First-principles data

* Ru(10-15) with adsorbed cyclo-CH2CH2CH2CHCHCH: rev-vdW-DF2 sum of net atomic Bader charges over the adsorbate -0.26 e, work function change upon adsorption at one adsorbate per 1.35 nm² -0.47 eV, highest harmonic vibrational frequency of the adsorbate 3057 cm-1
* MoO(C2H4)Cl2/Mo(110) adsorption system: rev-vdW-DF2 sum of net atomic Bader charges over the adsorbate -2.28 e, work function change upon adsorption at one adsorbate per 1.12 nm² -0.60 eV, highest harmonic vibrational frequency of the adsorbate 3005 cm-1
* HCO on C/Rh(111) at an C precoverage of 4.0 atoms/nm², surface cell area 1.01 nm²: rev-vdW-DF2 sum of net atomic Bader charges over the adsorbate -0.29 e, ΔWF on adsorption -0.15 eV, highest harmonic vibrational frequency of the adsorbate 2916 cm-1
* PF5 adsorbed on bare Cu(111), coverage 1.14 per nm², intact: r²SCAN+rVV10 adsorbate charge state from Bader charge analysis (net charge, electron gain negative) -0.06 e, adsorbate-induced work-function shift, Δφ -0.16 eV
* H(ads) on Ir(211) predosed with F to 14.6 atoms per nm², surface cell area 1.09 nm²: rev-vdW-DF2 (remark: the layer has a lower arrangement that the search missed) sum of net atomic Bader charges over the adsorbate -0.01 e, ΔWF on adsorption 0.02 eV, highest harmonic vibrational frequency of the adsorbate 1546 cm-1
* Hf(NMe2)4 adsorbed on bare anatase TiO2(101), coverage 0.52 per nm², intact: r²SCAN+rVV10 (remark: partly dissociated, with a bond stretched by over 18%) adsorbate charge state from Bader charge analysis (net charge, electron gain negative) 0.47 e, shift in the local vacuum level above the surface upon adsorption -0.85 eV
* P(NMe2)3 adsorbed on α-cristobalite SiO2(101) with 4.9 single silanols per nm², 0.61 intact molecules per nm²: r²SCAN+rVV10 adsorbate charge state from Bader charge analysis (net charge, electron gain negative) 0.11 e, shift in the local vacuum level above the surface upon adsorption -0.28 eV
* WF6 on clean TiN(100), 0.86 intact molecules per nm²: r²SCAN+rVV10 adsorbate charge state from Bader charge analysis (net charge, electron gain negative) -1.37 e, adsorbate-induced work-function shift, Δφ 2.04 eV